DFT results

Task: estimate the r2SCAN result for NbV2Sn (Ama2).
Answer: electron occupation of the 5p subshell per tin atom 3.1 and normalized first moment of the occupied Sn 5p projected density of states about EF -3.34 eV